formula; symmetry; case; functional; result; measured
Fe6Sc2N; P4/mmm; -; DFT-PBEsol; "N(E) within ~0.4 eV of EF 0.839 states/eV per atom; spin polarization P close to the Fermi level -32.47 %; maximum local spin moment 2.004 Bohr magnetons"; -
Ni2B; I4/mcm; -; DFT-HSE06; computed band gap 0.00 eV; band gap 0 eV (metallic, no gap)
Ga2VPO8; P-4; 1 + 1 superlattice; SevenNet-l3i5+D3(BJ) (machine-learned potential); K0 17 GPa; -
Y4CdPdAg2; P4/mmm; superlattice period 1 + 1; PBEsol+DMFT; computed band gap 0.00 eV; -